Computed values

The nearest metal to an H on metal at interstitial H (charge -1) in amorphous oxide of In and Ga in the atomic ratio 2:1 was studied in HSE06 on r²SCAN geometries (remark: such values missed their lab check, which had only other elements; a learned potential made the glass; some sites include a lasting rearrangement of the glass; most sites probably have a lower form), where its mean magnitude of the nuclear quadrupole coupling constant C_Q of ¹¹⁵In over the 3 sites bonded to 6 O and 1 H equals 289 MHz. Within r²SCAN + T-matrix and Boltzmann transport, interstitial Fe in wurtzite GaN (P63mc) (charge +1, 3 unpaired electrons, no free-carrier scattering, 1e20 defects/cm³) (remark: this method missed its lab check on dopants that give free carriers; the defect's scattering is probably a little low; leaves out scattering by the defect's spin or reorientation) is found to have a mean phonon-defect scattering rate τ⁻¹ at a frequency of 1 THz of 0.15 ns⁻¹, a mean phonon-defect scattering rate τ⁻¹ at a frequency of 1.5 THz of 0.92 ns⁻¹, a mean phonon-defect scattering rate τ⁻¹ at a frequency of 2 THz of 3.7 ns⁻¹, a mean phonon-defect scattering rate τ⁻¹ at a frequency of 3 THz of 45 ns⁻¹, a mean phonon-defect scattering rate τ⁻¹ at a frequency of 4 THz of 140 ns⁻¹ and a mean phonon-defect scattering rate τ⁻¹ at a frequency of 6 THz of 90 ns⁻¹. near-interface H interstitial in Si2N2O/Si(001) (0.5 Å into the Si from interface 1, bonded to 1 Si at charge +1, bonded to 1 Si at charge -1) was studied in HSE06 (remark: one site in one model), where its net spin magnetic moment in charge state -1 equals 0.00 μB, its distance from the H atom to its nearest bonded neighbor, Si, in the -1 charge state equals 1.493 Å and its IAO charge of the H atom, charge state -1 equals -0.12 e. Within HSE06 on r²SCAN geometries, interstitial Li at the threading mixed (a+c) dislocation in AlN (P63mc) (Burgers vector 1/3⟨11-23⟩, line along [0001], glide plane (1-100), lowest core structure found, one defect per 10.0 Å of line) (remark: not checked against measurements) is found to have an equilibrium charge state q at the dislocation core for EF = E_VBM + Eg/2 of 0.00 e, a thermodynamically stable defect charge state in bulk, midgap Fermi level of 1 e, a +1/0 charge-state transition energy at the dislocation core, referenced to the bulk valence band edge of 2.49 eV and a 0/-1 charge-state transition energy at the dislocation core, referenced to the bulk valence band edge of 2.85 eV.